Computed values

According to evGW0@r2SCAN, Mg4Te2I3Br (space group Cm) has a calculated band gap of 2.94 eV.